DFT results

formula & functional & result \\
\hline
CoSn(10$\bar{1}$0) [P6/mmm]/aluminum phosphide (110) [F$\bar{4}$3m] stack & r2SCAN+rVV10 & shortest distance across 2.19 Å; interface dipole -0.408 eV \\
aluminum arsenide (100) [F$\bar{4}$3m]/silica(110) [I$\bar{4}$2d] stack & r2SCAN+rVV10 & shortest distance across 1.75 Å; interface dipole -0.719 eV \\
P-6m2 NbN(10-10) on Pnnm PtO2(110) & r2SCAN+rVV10 & shortest distance across 2.12 Å; interface dipole -1.59 eV \\
NdHg(100) [Pm$\bar{3}$m]/potassium fluoride (100) [Fm$\bar{3}$m] stack & r2SCAN+rVV10 & shortest distance across 2.58 Å; interface dipole 3.50 eV \\
indium(101) [I4/mmm]/SnSb$_2$Te$_4$(0001) [R$\bar{3}$m] stack & r2SCAN+rVV10 & shortest distance across 3.20 Å; interface dipole -0.306 eV \\
Hf$_2$Ge(211) [I4/mcm]/RbTbS$_2$(0001) [R$\bar{3}$m] stack & r2SCAN+rVV10 & shortest distance across 3.78 Å; interface dipole 2.35 eV \\
Fm-3m Ag(100) on P-62m SrAs(10-10) & r2SCAN+rVV10 & shortest distance across 2.70 Å; interface dipole 1.60 eV \\
titanium disilicide (010) [Cmcm]/cadmium cyanamide (01$\bar{1}$2) [R$\bar{3}$m] stack & r2SCAN+rVV10 & shortest distance across 2.22 Å; interface dipole 0.850 eV \\
platinum(100) [Fm$\bar{3}$m]/antimony trisulfide (100) [Pnma] stack, lattice match 2 & r2SCAN+rVV10 & shortest distance across 2.24 Å; interface dipole 0.570 eV \\
tin(100) [I4$_1$/amd]/barium metasilicate (001) [P2$_1$2$_1$2$_1$] stack & r2SCAN+rVV10 & shortest distance across 2.33 Å; interface dipole 2.04 eV \\
indium(I) bromide (010) [Cmcm]/silicon(111) [Fd$\bar{3}$m] stack & r2SCAN+rVV10 & shortest distance across 2.55 Å \\
IrGe(101) [Pnma]/beryllium oxide (10$\bar{1}$0) [P6$_3$mc] stack & r2SCAN+rVV10 & shortest distance across 2.00 Å; interface dipole 1.03 eV \\
Fd-3m YNi2(111) on I4/mmm Ba2PbO4(001) & r2SCAN+rVV10 & shortest distance across 1.83 Å; interface dipole 1.61 eV \\
platinum(100) [Fm$\bar{3}$m]/aluminum fluoride (11$\bar{2}$0) [R$\bar{3}$c] stack, lattice match 3 & r2SCAN+rVV10 & shortest distance across 2.79 Å; interface dipole 0.0589 eV \\
R-3c PrAlO3(01-12) on Fm-3m KF(100) & r2SCAN+rVV10 & shortest distance across 2.48 Å \\
niobium diboride (10$\bar{1}$1) [P6/mmm]/lanthanum oxyorthosilicate (010) [P2$_1$/c] stack & r2SCAN+rVV10 & shortest distance across 1.47 Å; interface dipole 1.16 eV \\
La$_2$BiO$_2$(103) [I4/mmm]/palladium silicide (10$\bar{1}$0) [P$\bar{6}$2m] stack & r2SCAN+rVV10 & shortest distance across 1.66 Å; contact potential -1.07 eV \\
Co$_2$MnGe(100) [Fm$\bar{3}$m]/palladium disulfide (001) [Pbca] stack & r2SCAN+rVV10 & shortest distance across 2.14 Å; interface dipole -0.610 eV \\
rhodium(111) [Fm$\bar{3}$m]/tungsten disulfide (0001) [P6$_3$/mmc] stack & r2SCAN+rVV10 & shortest distance across 2.34 Å; interface dipole 0.466 eV \\
BaHfN$_2$(001) [P4/nmm]/magnesium germanium phosphide (001) [I$\bar{4}$2d] stack & r2SCAN+rVV10 & shortest distance across 1.72 Å \\
NdZn(100) [Pm$\bar{3}$m]/barium titanate (100) [P4mm] stack & r2SCAN+rVV10 & shortest distance across 2.47 Å; interface dipole -1.09 eV \\
copper(110) [Fm$\bar{3}$m]/XeIF$_7$(112) [I4/m] stack, lattice match 4 & r2SCAN+rVV10 & shortest distance across 1.95 Å; interface dipole -1.40 eV \\
TaMoN(001) [P4/nmm]/calcium sulfide (100) [Fm$\bar{3}$m] stack & r2SCAN+rVV10 & shortest distance across 2.77 Å; interface dipole 0.391 eV \\
molybdenum phosphide (0001) [P$\bar{6}$m2]/calcium metaniobate (100) [Pbcn] stack & r2SCAN+rVV10 & shortest distance across 1.92 Å; interface dipole 3.82 eV \\
zinc(0001) [P6$_3$/mmc]/KErS$_2$(0001) [R$\bar{3}$m] stack, lattice match 2 & r2SCAN+rVV10 & shortest distance across 3.38 Å; interface dipole 2.21 eV \\
I41/amd Sn(100) on Cmc21 Si2N2O(100) & r2SCAN+rVV10 & shortest distance across 2.06 Å \\
niobium nitride (100) [Fm$\bar{3}$m]/strontium hydride chloride (001) [P4/nmm] stack & r2SCAN+rVV10 & shortest distance across 2.99 Å; interface dipole 0.0979 eV \\
niobium(110) [Im$\bar{3}$m]/bismuth oxytelluride (101) [I4/mmm] stack & r2SCAN+rVV10 & shortest distance across 1.98 Å; interface dipole 1.31 eV \\
titanium(0001) [P6$_3$/mmc]/calcium metaantimonate (10$\bar{1}$2) [P$\bar{3}$1m] stack, lattice match 3 & r2SCAN+rVV10 & shortest distance across 1.80 Å; interface dipole -0.0188 eV \\
MnGa(001) [P4/mmm]/aluminum phosphide (100) [F$\bar{4}$3m] stack & r2SCAN+rVV10 & shortest distance across 2.44 Å \\
lead titanate (100) [P4mm]/magnesium aluminate (100) [Fd$\bar{3}$m] stack & r2SCAN+rVV10 & shortest distance across 1.85 Å \\
indium(001) [I4/mmm]/Pd$_3$S(001) [Cmcm] stack, lattice match 2 & r2SCAN+rVV10 & shortest distance across 2.65 Å \\